DFT results

- SrGa2Al2 in C2/m: SevenNet-l3i5 (machine-learned potential) atomic volume 22.1 Å³ per atom
- CaTi2GeO6 in Fm-3m, on the lattice of CaTi2SnO6: DFT (PBEsol) (remark: doubtful) directionally averaged hole effective mass (harmonic mean) 1.293 m_0